At the rev-vdW-DF2 level, an Al substitutional on Zn in ZnIr2Hf (#225) (1 in 8) (remark: doubtful) shows a density of states within about 0.4 eV of the Fermi energy of 0.420 states/eV per atom.